{"formula": "WMo3Se2Te6", "sg": "Cm", "case": "neutral W-on-Mo antisite (site 2 of 3), 24-atom cell, from the pure elements", "xc": "rVV10", "defect formation enthalpy ΔHf [eV]": 0.5}
{"formula": "Mg1 N1 Y3", "sg": "Pm3̄m", "case": "neutral Y vacancy defect, 40-atom simulation cell, with respect to the elemental phases", "xc": "hybrid DFT (HSE06)", "remark": "doubtful: it includes the strain energy of another functional's geometry", "defect formation enthalpy ΔHf [eV]": 2.4}
{"formula": "B1 Nb1 Se1", "sg": "R3̄m", "case": "neutral Se vacancy defect, 24-atom simulation cell, with respect to the elemental phases", "xc": "SevenNet-l3i5 (machine-learned potential)", "remark": "doubtful: it includes the strain energy of another functional's geometry", "defect formation enthalpy ΔHf [eV]": 1.3}
{"formula": "Mg1 O6 W1 Zn2", "sg": "R3", "case": "neutral W vacancy defect, 40-atom simulation cell, with respect to the elemental phases", "xc": "r²SCAN+D3(BJ)-ATM", "defect formation enthalpy ΔHf [eV]": 17.2}